Computed values

A (10$\bar{1}$0)-oriented surface of cupric oxide [P6$_3$mc] (8.0 Å slab) was studied in MACE-MPA-0 (machine-learned potential), where its E$_{surf}$ equals 0.49 J m⁻².
Within TPSS, a (100)-oriented surface of GaAl$_2$As$_3$ [I$\bar{4}$m2] (4.0 Å slab) (remark: doubtful: it includes the strain energy of another functional's geometry) is found to have an E$_{surf}$ of 0.55 J m⁻².
The (100) surface of PtBi2 [I4/mmm] (8.5 Å film) was studied in PBE, where its E$_{surf}$ equals 0.57 J m⁻².
Within LDA, a (001)-oriented surface of rock salt hafnium nitride [Fm$\bar{3}$m] (13.5 Å slab) (remark: doubtful: it includes the strain energy of another functional's geometry) is found to have an E$_{surf}$ of 1.85 J m⁻².